Computed values

Within HSE06, a substitutional Er impurity at the Y site in Y2NiAs2 in P6_3/mmc, hexagonal (1 out of 12) is found to have a density of states within about 0.4 eV of the Fermi energy of 0.195 states/eV per atom, a spin polarization near the Fermi level of 1.03 %, a total magnetization of the cell of 3.016 Bohr magnetons and a largest local magnetic moment (spin contribution) of 3.014 Bohr magnetons.